With HSE06 on r2SCAN geometries, we obtain for an O atom (bonded to 2 In and 1 Ga; 2.97 Å from the defect) at an O vacancy holding one H (charge +1; as H on metal; the missing O was bonded to 2 In and 1 Ga; nearest metals Ga at 1.9 Å, In at 2.1 Å, In at 2.5 Å, Ga at 3.3 Å and In at 3.7 Å) in amorphous InGaZnO4 of low density (4.75 g/cm³) (remark: such values missed their lab check; a learned potential made the glass) a ¹⁷O C_Q of 5.05 MHz. Calculations on C on N's site next to a vacancy of N in Si2N2O in Cmc21 (charge +3, spin 1/2, about C1 symmetry, nucleus: Si with 1 O at 1.61 Å, 2 N at 1.71 to 1.72 Å and 1 C at 1.81 Å, 1.81 Å from the atom with the most spin) with HSE06 yield a site spin magnetisation (Voronoi-cell integration) of 0.009 electrons, a net s-electron spin within the atom's projector augmented-wave sphere of -0.003 electrons, a site-projected net spin of p character (PAW sphere) of -0.006 electrons and a d contribution to the site's PAW-sphere spin magnetisation of 0.005 electrons. With r²SCAN, we obtain for extra O atom at an interstitial site in an W(110)/a-Al2O3/W(110) sandwich (1.5 Å from the electrode's outer plane at interface 2, 8.8×10¹³ per cm²) (remark: one site in one model; not checked against measurements) an E_form (E_F = electrode Fermi level, μ referenced to molecular O2) of -4.34 eV. Calculations on a free-standing (001) film of 6 cation layers cut from tetragonal (P42/nmc) ZrO2 (indexed on a 3.6 × 3.6 × 5.2 Å cell, with 1 HCl taken up on each face per 26 Å² cell) with HSE06 on r2SCAN+rVV10 geometries (remark: not checked against measurements; the film left that phase as it relaxed, and what it became depends on the search) yield a surface excess energy per unit area relative to the parent crystal and gaseous HCl at 0 K, averaged over both sides of 0.238 J/m^2, a ΔE vs. bulk m-phase (P21/c) and free HCl at 0 K of 159.2 meV per cation and an average adsorption energy E_ads per HCl molecule, referenced to the clean slab (negative if favourable) of -1.670 eV. With rev-vdW-DF2 on r2SCAN+rVV10 geometries, we obtain for one N2 molecule in non-crystalline SiCN hydrogenated to 39 at.% H (cell formula Si36N22C28H54) (at one cell's lowest site, centred 2.75 Å from the nearest atom of the undisturbed glass, closest contact N to H 2.67 Å) (remark: not checked against measurements; the glass is a bond-switching model) a ΔE_sol (free gas → dissolved state, negative if exothermic) of -0.26 eV. Calculations on an In atom (bonded to 4 O and 1 H; to 4 O without the defect; 2.20 Å from the defect) at an O vacancy holding one H (charge +1; as H on metal; the missing O was bonded to 3 In; nearest metals In at 2.2 Å, In at 2.2 Å, In at 2.3 Å, In at 3.8 Å and In at 3.8 Å) in amorphous form of In2O3 with r²SCAN (remark: not checked against measurements; a learned potential made the glass; without the cell's charged background, about 0.2 eV higher per unit of positive charge; with the core hole its sign may differ) yield an initial-state In 1s core-level binding energy shift relative to the In average in the defect-free film of 0.42 eV and an initial-state ΔBE(In 1s) vs. the same atom without the defect of 0.30 eV. Calculations on MoCl5 adsorbed on amorphous MoO3 with 4.1 OH/nm² (model of the native oxide on Mo) (1.46 nm² cell) with r2SCAN+rVV10 (remark: one patch of a glass that a learned potential made) yield a supercell dipole moment change due to adsorption, positive when the positive end points to the vacuum of -0.10 e Å, a ZPE correction to the adsorption energy of 0.01 eV and a molar entropy of adsorption (harmonic) at 250 °C and 1 bar of -183 J/(mol K). With HSE06-D3(BJ)//r2SCAN+rVV10, we obtain for the reaction C2H2(g) → C2H2* (addition to dangling bonds; one C atom bonds to each site) at two top atoms that surface each other across a trough (bare Si and bare Si) on otherwise hydrogen-terminated Si(110) surface (1.25 nm² cell) (remark: r2SCAN+rVV10 missed its lab check on barriers) a ΔE‡ (from the adsorbed state) of 0.08 eV, a ΔE_TS with reactants at infinite separation as reference of -0.13 eV, a reverse reaction barrier of 2.96 eV and an effective energy barrier (largest climb from any state to any later state on the path) of 0.08 eV. Calculations on an Al atom (in AlCl2; bonded to 2 Cl, and to 2 Si of the surface) of reacted AlMeCl2 (split into AlCl2 (on Ni and Si) and CH3 (on Si)) on clean NiSi(010) surface (indexed in Pnma with b as the shortest axis) (coverage 0.89 per nm²) with r2SCAN on r2SCAN+rVV10 geometries (remark: the thin slab distorts; the surface is metastable, as it has a lower form; other products may be lower) yield a ground-state partial charge on Al from Bader analysis of 2.10 e, a net Bader charge of the core-ionized aluminum atom, core-hole charge included of 1.09 e and an extra electrons in the adsorbate's Bader volumes with the core hole relative to the ground state (overestimate of charge transfer) of 1.79. With r2SCAN on r2SCAN+rVV10 geometries, we obtain for one H2O molecule in non-crystalline SiCN hydrogenated to 21 at.% H (cell formula Si46N32C26H28) (at one cell's bottleneck, in a ring of 9 Si, 4 C and 5 N atoms, centred 1.68 Å from the nearest atom of the undisturbed glass, closest contact H to N 1.52 Å) (remark: not checked against measurements; the glass is a bond-switching model; for the intact gas, which may also react with the glass) a gas permeation barrier, taken as the maximum insertion energy along the easiest path through the glass with respect to the free gas of 0.83 eV and a bottleneck energy of the easiest diffusion path through the glass, relative to the most stable site of 1.37 eV. With rev-vdW-DF2, we obtain for an adatom of Ag on free-standing monolayer 2H-MoSe2 (remark: such values missed their lab check) a charge-state transition level (0/+) referenced to the VBM of 0.47 eV, a charge-state transition level (0/+) under the CBM of 1.03 eV, an absolute (+1/0) transition level (vacuum level = 0) of -5.07 eV, a charge-state transition level (−/0) referenced to the VBM of 1.54 eV, a charge-state transition level (−/0) under the CBM of -0.04 eV and an absolute (0/-1) transition level (vacuum level = 0) of -4.00 eV. With optB88-vdW//rev-vdW-DF2, we obtain for Co/Si-terminated CoSi2(110) with adsorbed CH3OH (remark: the same calculation in rev-vdW-DF2 missed its lab check) a binding energy to the surface (negative if bound) of -0.72 eV and a reaction energy to form it from the gases CH4, H2O and H2 of 0.43 eV. Calculations on gaseous Ru(C6H6)(cod) (name: (benzene)(1,5-cyclooctadiene)ruthenium) with r2SCAN-D4//ωB97X-D3(BJ) (remark: not checked against measurements; the ion is at best metastable) yield an AEA of -0.21 eV and a vertical electron detachment energy of the anion of 0.37 eV. With ωB97M-V//ωB97X-D3(BJ), we obtain for the bimolecular gas-phase exchange InCl3 + AlH3 → InHCl2 + AlH2Cl (remark: not checked against measurements) a Δ_rH(298 K) of -77.1 kJ/mol, a free enthalpy of reaction Δ_rG at 100 °C and 1 bar of -85.6 kJ/mol, a free enthalpy of reaction Δ_rG at 200 °C and 1 bar of -88.3 kJ/mol, a free enthalpy of reaction Δ_rG at 300 °C and 1 bar of -91.1 kJ/mol and a free enthalpy of reaction Δ_rG at 400 °C and 1 bar of -94.1 kJ/mol. Calculations on cyclo[CH2CH2CH2CH2CH2] adsorbed on Mo(110) with rev-vdW-DF2 (remark: this method missed its lab check on binding energies) yield a harmonic Gibbs free energy of adsorption at 10 Pa and 200 °C of 0.57 eV, a harmonic Gibbs free energy of adsorption at 10 Pa and 300 °C of 0.81 eV and a harmonic Gibbs free energy of adsorption at 10 Pa and 400 °C of 1.04 eV. With ωB97M-V//PBE0-D3(BJ), we obtain for the gas-phase reaction ZnH(tBu) → ZnH + tBu (remark: this method missed its lab check) a bond dissociation enthalpy, ΔH_298 of 248.0 kJ/mol, a ΔG_rxn at 298 K and 1 bar of 196 kJ/mol, a ΔG_rxn at 500 K and 1 bar of 161 kJ/mol and a ΔG_rxn at 700 K and 1 bar of 127 kJ/mol. With PBEsol + Landauer transport, we obtain for the Σ49 (9-14)[11-2] symmetric tilt grain boundary in bcc Nb (remark: the same calculation in r2SCAN missed its lab check; a lower structure may exist) a specific resistance (resistance × area) of 0.753 fΩ m², a mean electron reflectivity of 59.2 % and a Landauer G/A of 0.7854 ×10¹⁵ S/m². Calculations on a missing nitrogen atom adjacent to a silicon antisite on the nitrogen site in β-trisilicon tetranitride (on the N site with 3 Si neighbours at a mean 1.73 Å and the N site with 3 Si neighbours at a mean 1.74 Å, net spin 0 μB at charge +2 and 1 μB at charge +1, in a metastable form at charge +1) with DD-r2SCAN (remark: such values missed their lab check) yield a PL band width W(0 K) for electron capture by the +2 state of 0.55 eV and an emission bandwidth at 0 K for hole capture by a center of charge +1 of 0.55 eV. With r2SCAN-D4//ωB97X-D3(BJ), we obtain for gaseous TiOF2 (name: difluorooxotitanium) (remark: not checked against measurements) an ionisation energy (vertical) of 12.06 eV, an ionization energy (adiabatic) of 11.22 eV, an electron affinity (vertical) of 1.56 eV, an AEA of 1.82 eV and a vertical electron detachment energy of the anion of 2.09 eV. With r2SCAN+rVV10, we obtain for layered hexagonal (held flat) GaN with Zr on 6.25% of the cation sites and compensating vacancies on 2.08% of the cation sites (stress-free, one quasi-random Ga44Zr3N48 cell) an ECN(Ga) of 3.5, an average bond distance of Ga to its bonded neighbors of 1.936 Å, an ECN(Zr) of 4.4, an average bond distance of Zr to its bonded neighbors of 2.085 Å, an ECN(N) of 3.5 and an average bond distance of N to its bonded neighbors of 1.945 Å. With HSE06 on r2SCAN geometries, we obtain for an In atom (bonded to 6 O; 3.47 Å from the defect) at an O vacancy (charge +2; the missing O was bonded to 2 In and 1 Ga; nearest metals Ga at 1.8 Å, In at 2.5 Å, In at 2.6 Å, In at 2.9 Å and In at 3.4 Å) in amorphous In-Ga oxide (In:Ga = 2:1) (remark: such values missed their lab check, which had only other elements; a learned potential made the glass; includes a lasting rearrangement of the glass) a ¹¹⁵In quadrupole coupling C_Q (eQV_zz/h) of 185 MHz. With rev-vdW-DF2, we obtain for formation of TiCl3* and CH4* from Ti(CH3)Cl3* and H* on Al-terminated γ-TiAl(110) (remark: a much lower path may exist) a transition-state Ti–C bond length for the bond being broken of 2.28 Å, a d_TS(C-H), forming bond of 1.59 Å, an absolute value of the transition-state imaginary frequency, frozen slab of 783 cm^-1, a net charge on the adsorbate at the saddle point (Bader partitioning) of -1.67 e and a ΔZPE‡ (forward) of -0.03 eV. With r2SCAN on HSE06 geometries, we obtain for substitutional chromium on the silicon site in quartz (silicon(IV) oxide) in P3_221 (charge -1, spin 3/2, about C2 symmetry, nucleus: Si with 4 O at 1.58 to 1.63 Å, 3.16 Å from the atom with the most spin, mean of 2 alike) a site spin magnetisation (Voronoi-cell integration) of 0.009 electrons. Calculations on SiGe (F-43m) at a substitutional Sb doping level of 3.7×10²⁰ cm⁻³ (Ge-site dopant fraction x = 1.56%) (ordered alloy, periodic array of neutral dopants, at the undoped r2SCAN lattice, no spin-orbit coupling) with TASK on r2SCAN geometries (remark: not checked against measurements) yield an electron–dopant coupling strength (RMS matrix element × cell volume, Δk = 0.57 Å⁻¹, 0.04 eV from the CB edge) of 2 eV Å³.